Computed values

With MACE-MPA-0 (machine-learned potential), we obtain for trigonal BaCe2Se3 (P-3m1) a shear modulus (Hill average) of 31.10 GPa, a Young's modulus (Hill average) of 78.00 GPa, an elastic constant C11 of 90.47 GPa, an elastic constant C12 of 24.28 GPa, an elastic constant C13 of 40.99 GPa and an elastic constant C33 of 82.83 GPa.
With PBEsol, we obtain for LaAlF6 (R-3) a shear modulus (Hill average) of 15.93 GPa, a Young's modulus (Hill average) of 26.40 GPa, an elastic constant C11 of 28.06 GPa, an elastic constant C12 of -18.29 GPa and an elastic constant C13 of 3.85 GPa.
Calculations on tetragonal CaBe2N2 (I4/mcm) with PET-OMAD-S (machine-learned potential) yield a shear modulus (Hill average) of 67.06 GPa, a Young's modulus (Hill average) of 167.8 GPa, an elastic constant C11 of 284.8 GPa, an elastic constant C12 of 218.5 GPa, an elastic constant C13 of 29.46 GPa and an elastic constant C33 of 108.7 GPa.
With PET-OMat-S (machine-learned potential), we obtain for hexagonal YHfPt4Al2 (P-6m2) a shear modulus (Hill average) of 53.28 GPa, a Young's modulus (Hill average) of 142.5 GPa, an elastic constant C11 of 230.3 GPa, an elastic constant C12 of 130.5 GPa, an elastic constant C13 of 92.60 GPa and an elastic constant C33 of 224.2 GPa.